DFT results

Q: What does DFT-r2SCAN give for Ba₂LaNbO₆ (space group C2/m)?
A: The shortest center-to-vertex distance in the La coordination polyhedron is 2.383 Å and the longest center-to-vertex distance in the La coordination polyhedron is 2.390 Å.

Q: What does DFT-PBE give for LaAgSTe (space group P21/c)?
A: The shortest center-to-vertex distance in the La coordination polyhedron is 2.951 Å and the longest center-to-vertex distance in the La coordination polyhedron is 3.019 Å.

Q: What does DFT-r2SCAN give for LaCuSTe (space group P2₁/c)?
A: The shortest center-to-vertex distance in the La coordination polyhedron is 2.881 Å and the longest center-to-vertex distance in the La coordination polyhedron is 3.663 Å.